Computed values

formula; method; remark; result
a-ZnSnOx (Zn:Sn = 54:46); r2SCAN+rVV10; "a learned potential made the glass; this method failed its lab check; its conductivities tend to be low"; "Allen-Feldman thermal conductivity at 300 K 0.827 W m⁻¹ K⁻¹; heat diffusivity at 300 K 0.314 mm²/s"
a-Ge₀.₄₇Te₀.₁₉S₀.₁₈Se₀.₁₆; DFT-r2SCAN; a learned potential made the glass; low-frequency dielectric constant 21.445
amorphous Ge50Se50; DFT-r2SCAN; a learned potential made the glass; low-frequency dielectric constant 19.982
amorphous silicon yttrium aluminum boron oxynitride (Si₀.₄₃Y₀.₂₆Al₀.₂₄B₀.₀₇O₁.₂₄₇N₀.₃₁₂); r2SCAN+rVV10; a learned potential made the glass; "constant-volume specific heat (harmonic approximation, 100 K) 0.219 J g⁻¹ K⁻¹; constant-volume specific heat (harmonic approximation, 150 K) 0.347 J g⁻¹ K⁻¹; constant-volume specific heat (harmonic approximation, 200 K) 0.454 J g⁻¹ K⁻¹; constant-volume specific heat (harmonic approximation, 250 K) 0.541 J g⁻¹ K⁻¹; constant-volume specific heat (harmonic approximation, 300 K) 0.612 J g⁻¹ K⁻¹; constant-volume specific heat (harmonic approximation, 400 K) 0.715 J g⁻¹ K⁻¹"